{"compound": "SnGe₅S₃Te₃", "space_group": "P1, triclinic", "system": "Ga incorporated on the Ge sublattice (site 3 of 5), 1 of 10 replaced", "method": "DFT-HSE06", "remark": "doubtful: it includes the strain energy of another functional's geometry", "substitution energy [eV]": -0.08}
{"compound": "Ga₃Al₃P₅As", "space_group": "P2, monoclinic", "system": "neutral antisite P on the Al sublattice (next to 1 As and 3 P), 24-atom host supercell", "method": "DFT (LDA)", "calculated gap between filled and empty levels [eV]": 0.000}
{"compound": "Ga₂Al₃P₄As", "space_group": "Imm2, orthorhombic", "system": "neutral antisite As on the Al sublattice (site 2 of 3), 30-atom cell, chemical potentials of the pure elements", "method": "MS-B86bl", "remark": "doubtful: it includes the strain energy of another functional's geometry", "formation energy [eV]": 2.81}
{"compound": "hafnium zirconium niobium nitride (HfZr₂NbN₄)", "space_group": "P2/m, monoclinic", "system": "O incorporated on the N sublattice (next to 2 Hf, 1 Nb and 3 Zr), 1 of 16 replaced", "method": "DFT-PBEsol", "density of states within about 0.4 eV of the Fermi level [states/eV per atom]": 0.351}
{"compound": "(0 0 1)-oriented intermetallic Mg₄ZnIn₅ surface", "space_group": "P1̄, triclinic", "system": "film 13.5 angstroms in thickness", "method": "r2SCAN+D3(BJ)-ATM", "work function [eV]": 3.90}
{"compound": "(1 0 0)-oriented intermetallic Ti₅Au₂Al surface", "space_group": "I4/mmm, tetragonal", "system": "film 8.0 angstroms in thickness", "method": "HSEsol", "remark": "doubtful: it includes the strain energy of another functional's geometry", "surface energy [J/m²]": 1.98}
{"compound": "ytterbium silver mercury germanide (Yb₃Ag₂HgGe₃)", "space_group": "Amm2, orthorhombic", "method": "DFT (LDA)", "volume [Å³ per atom]": 19.5}
{"compound": "cesium calcium indium bromide (CsCaInBr₆)", "space_group": "P312, trigonal", "system": "(112̄0) surface, film 3.6 angstroms in thickness", "method": "PET-OMat-S (machine-learned potential)", "surface energy [J/m²]": 0.09}
{"compound": "calcium cadmium niobium oxide (CaCdNb₄O₁₂)", "space_group": "C2/m, monoclinic", "method": "MACE-MPA-0 (machine-learned potential)", "volume [Å³ per atom]": 13.7}
{"compound": "intermetallic AgGa₃Al", "space_group": "P6₃mc, hexagonal", "system": "neutral Ga vacancy (next to 3 Al and 9 Ga), 40-atom cell, chemical potentials of the pure elements", "method": "DFT (LDA)", "remark": "doubtful: it includes the strain energy of another functional's geometry", "formation energy [eV]": 0.51}
{"compound": "intermetallic Ti₂ZnAl", "space_group": "P4/mmm, tetragonal", "method": "PET-OMat-S (machine-learned potential)", "bulk modulus [GPa]": 106}
{"compound": "(0 1 0)-oriented Ga₄AlP₄Sb surface", "space_group": "Cm, monoclinic", "system": "film 5.9 angstroms in thickness", "method": "HISS+SOC", "calculated band gap [eV]": 1.16}